Calculated properties

A thin (110)-oriented layer of HfCu<sub>2</sub>In (~9 Å thick, outermost Cu replaced by Au) was studied in DFT-HSE06, where its calculated energy gap equals 0.0 eV.

Within DFT-r2SCAN, the Te<sub>S</sub> defect (site 3 of 3) in hexagonal gallium(III) sulfide (site fraction 1/18) is found to have a calculated largest eigenvalue gap in the neighborhood of the Fermi level of 1.695 eV and a calculated highest occupied to lowest unoccupied eigenvalue gap of 1.695 eV. In the lab, undoped Ga2S3 (Cc) shows a band gap of 3.2 eV.

the orthorhombic erbium manganite(001) surface (t<sub>film</sub> = 5.2 Å) was studied in DFT-PBEsol, where its work function Φ equals 5.2 eV.

The (100) surface of Co2PtPd [P4/nmm] (5.3 Å film) was studied in DFT-HSE06, where its N(E) within ~0.2 eV of E<sub>F</sub> equals 0.319 states/eV per atom, its spin polarisation near the Fermi level equals -13.85 % and its largest atomic spin magnetic moment equals 2.451 μ_B.